DFT results

r2SCAN+rVV10 gives one He atom in vitreous TiSi2O6 (at one cell's lowest site, centred 2.87 Å from the nearest atom of the undisturbed glass, closest contact He to O 3.11 Å, at rest) (remark: a learned potential made the glass; bonds of the glass change; counted from a lower form of the glass) a net Bader charge of the helium atom of -0.01 e, a largest single-atom displacement of the glass network of 0.57 Å and a host strain energy of 0.00 eV.
r2SCAN+rVV10 gives one He atom in amorphous Y2Si2O7 (at one cell's bottleneck, in a ring of 2 Y, 2 Si and 4 O atoms, centred 1.42 Å from the nearest atom of the undisturbed glass, closest contact He to O 2.04 Å, at the transition state) (remark: a learned potential made the glass; bonds of the glass change) a net Bader charge of the helium atom of -0.04 e, a largest single-atom displacement of the glass network of 2.15 Å, a host strain energy of 0.55 eV and a ΔE_strain remaining in the host after gas removal of 0.04 eV.
DFT-r2SCAN predicts that He_i migration in molybdenum mononitride in Pnma, orthorhombic (at the highest saddle for diffusion in three dimensions, He next to 2 N and 2 Mo) has a He Bader charge of -0.08 e and a volume of the He atom's Bader basin of 3.1 Å3.